Computed values

When the reaction 1/3 [CuCl]3(g) + 1/3 NH3(g) → Cu(s) + 1/6 N2(g) + HCl(g) is calculated with CCSD(T) with measured sublimation enthalpies, the reaction enthalpy at 298 K is 0.26 eV.

When the reaction WCl6(g) + 2 NH3(g) → W(s) + N2(g) + 6 HCl(g) is calculated with ωB97M-V with measured sublimation enthalpies (remark: this method missed its lab check), the reaction enthalpy at 298 K is 0.65 eV.

We ran CCSD(T) with measured sublimation enthalpies and rev-vdW-DF2's formation energy of the solid on the reaction Ti(N(CH3)2)4(g) + 3 AlH3(N(CH3)3)(g) → Al3Ti(s) + 3 N(CH3)3(g) + 4 CH3NCH2(g) + 13/2 H2(g) and found that its reaction enthalpy at 298 K is 4.71 eV.

When the gas-to-solid reaction forming one MoSi2(s) from MoI4(g) and 4 SiH3N(CH3)2(g), with 4 CH3NCH2(g), 2 SiI2(g) and 8 H2(g) as by-products is calculated with ωB97M-V with measured sublimation enthalpies and rev-vdW-DF2's formation energy of the solid (remark: this method missed its lab check), the reaction enthalpy at 298 K is 3.93 eV.

We ran CCSD(T) with measured sublimation enthalpies on the reaction Pt(acac)2(g) → Pt(s) + 3 C2H2(g) + 4 CO(g) + 4 H2(g) (acac: acetylacetonate) and found that its reaction enthalpy at 298 K is 8.67 eV.

When the reaction Rh(hfac)(CO)2(g) + 10 H2O(g) → Rh(s) + 7 CO2(g) + 15/2 H2(g) + 6 HF(g) (hfac: hexafluoroacetylacetonate) is calculated with CCSD(T) with measured sublimation enthalpies, the reaction enthalpy at 298 K is -0.80 eV.

When the reaction Ir(hfac)(CO)2(g) + 15/2 O3(g) → Ir(s) + 5/2 CF2O(g) + 9/2 CO2(g) + 15/2 O2(g) + HF(g) (hfac: hexafluoroacetylacetonate) is calculated with CCSD(T) with measured sublimation enthalpies, the reaction enthalpy at 298 K is -28.75 eV.

When the reaction Ti(CH3)2Cp2(g) + 18 SiH2Cl2(g) → TiSi2(s) + 16 SiCl2(g) + 12 CH4(g) + 4 HCl(g) is calculated with ωB97M(2) with measured sublimation enthalpies and rev-vdW-DF2's formation energy of the solid (remark: the same calculation in ωB97M-V missed its lab check), the reaction enthalpy at 298 K is 15.19 eV.

We ran ωB97M(2) with measured sublimation enthalpies and rev-vdW-DF2's formation energy of the solid on the reaction 2 CoCp(CO)2(g) + 9 AlH3(N(CH3)3)(g) → Co2Al9(s) + 9 N(CH3)3(g) + 2 CH3CHCH2(g) + 2 C2H4(g) + 4 CO(g) + 17/2 H2(g) (remark: the same calculation in ωB97M-V missed its lab check) and found that its reaction enthalpy at 298 K is 2.46 eV.

When the reaction 1/2 [CoCl2]2(g) + 5/2 SiH4(g) → CoSi2(s) + 1/2 SiCl4(g) + 5 H2(g) is calculated with ωB97M(2) with measured sublimation enthalpies and rev-vdW-DF2's formation energy of the solid (remark: the same calculation in ωB97M-V missed its lab check), the reaction enthalpy at 298 K is -3.50 eV.

We ran ωB97M(2) with measured sublimation enthalpies and rev-vdW-DF2's formation energy of the solid on the reaction 31 Ni(EtCp)2(g) + 12 SiHCl3(g) + 167 H2(g) → Ni31Si12(s) + 217 C2H4(g) + 36 HCl(g) (remark: the same calculation in ωB97M-V missed its lab check) and found that its reaction enthalpy at 298 K is 82.94 eV.

When the reaction Mo(PhEt)2(g) + 8 HCOOH(g) → Mo(s) + PhEt(g) + 16 CO(g) + 13 H2(g) (PhEt: ethylbenzene) is calculated with CCSD(T) with measured sublimation enthalpies, the reaction enthalpy at 298 K is 10.88 eV.

When the reaction Ni(CH2CHCH2)Cp(g) + 2 SiH3CH3(g) → NiSi2(s) + CpH(g) + 3/2 C2H2(g) + 7/2 H2(g) + 2 CH3(g) is calculated with ωB97M-V with measured sublimation enthalpies and rev-vdW-DF2's formation energy of the solid (remark: this method missed its lab check), the reaction enthalpy at 298 K is 4.89 eV.

When the reaction Ni(CH2CHCH2)Cp(g) + 1/3 HCHO(g) → Ni(s) + 5/3 CpH(g) + 1/3 H2O(g) is calculated with CCSD(T) with measured sublimation enthalpies, the reaction enthalpy at 298 K is -0.20 eV.

When the reaction Ru(dmpd)2(g) + 7/9 O3(g) → Ru(s) + 11/6 Hdmpd(g) + 7/6 CO2(g) (Hdmpd: 2,4-dimethyl-1,3-pentadiene, dmpd: 2,4-dimethylpentadienyl) is calculated with CCSD(T) with measured sublimation enthalpies, the reaction enthalpy at 298 K is -6.91 eV.

When the reaction Ti(CH3)2Cp2(g) + SiH4(g) → TiSi(s) + 16/7 CpH(g) + 2 H2(g) + 4/7 CH4(g) is calculated with ωB97M(2) with measured sublimation enthalpies and rev-vdW-DF2's formation energy of the solid (remark: the same calculation in ωB97M-V missed its lab check), the reaction enthalpy at 298 K is 0.46 eV.

We ran ωB97M(2) with measured sublimation enthalpies on the reaction Co(acac)2(g) + 3 HCHO(g) → Co(s) + 3 C2H2(g) + 7 CO(g) + 7 H2(g) (acac: acetylacetonate) (remark: the same calculation in ωB97M-V missed its lab check) and found that its reaction enthalpy at 298 K is 10.75 eV.

When the reaction 5 MoH2Cp2(g) + 3/2 Si2Cl6(g) + 29/2 H2(g) → Mo5Si3(s) + 5 CpH(g) + 25/2 C2H4(g) + 9 HCl(g) is calculated with ωB97M(2) with measured sublimation enthalpies and rev-vdW-DF2's formation energy of the solid (remark: the same calculation in ωB97M-V missed its lab check), the reaction enthalpy at 298 K is 4.45 eV.

We ran CCSD(T) with measured sublimation enthalpies and rev-vdW-DF2's formation energy of the solid on the reaction 2 Ru(Me-amd)2(CO)2(g) + 3 SiH4(g) → Ru2Si3(s) + 4 CH3NCCH2(g) + 2 C2H4(g) + 4 CO(g) + 4 H2(g) + 4 NH3(g) (Me-amd: N,N'-dimethylacetamidinate) and found that its reaction enthalpy at 298 K is 3.99 eV.

We ran ωB97M-V with measured sublimation enthalpies and rev-vdW-DF2's formation energy of the solid on the reaction Ru(acac)2(CO)2(g) + AlH(CH3)2(g) → RuAl(s) + 2 CHCCCH(g) + 6 CO(g) + 17/2 H2(g) (acac: acetylacetonate) (remark: this method missed its lab check) and found that its reaction enthalpy at 298 K is 13.26 eV.

When the reaction Ni(iPr-amd)2(g) + AlI3(g) + 1/2 H2(g) → NiAl(s) + 2 CH3CH(CH3)NC(CH3)NC(CH3)CH3(g) + 3 HI(g) (iPr-amd: N,N'-diisopropylacetamidinate) is calculated with ωB97M(2) with measured sublimation enthalpies and rev-vdW-DF2's formation energy of the solid (remark: the same calculation in ωB97M-V missed its lab check), the reaction enthalpy at 298 K is 2.47 eV.

When the reaction Cu(hfac)2(g) + 4 Al(CH3)3(g) → CuAl2(s) + 2 Al(hfac)(CH3)2(g) + 8/3 CH3CCH(g) + 20/3 H2(g) (hfac: hexafluoroacetylacetonate) is calculated with ωB97M(2) with measured sublimation enthalpies and rev-vdW-DF2's formation energy of the solid (remark: the same calculation in ωB97M-V missed its lab check), the reaction enthalpy at 298 K is 1.74 eV.

When the reaction NiCp(NO)(g) + SiH4(g) → NiSi(s) + 4/5 CpH(g) + CO(g) + 3/5 H2(g) + NH3(g) is calculated with CCSD(T) with measured sublimation enthalpies and rev-vdW-DF2's formation energy of the solid, the reaction enthalpy at 298 K is -3.35 eV.

We ran ωB97M-V with measured sublimation enthalpies and rev-vdW-DF2's formation energy of the solid on the reaction 5 Ti(CH3)Cl3(g) + 21/2 SiH3CH3(g) → Ti5Si3(s) + 15/2 SiH2Cl2(g) + 1/2 H2(g) + 31/2 CH4(g) (remark: this method missed its lab check) and found that its reaction enthalpy at 298 K is -10.10 eV.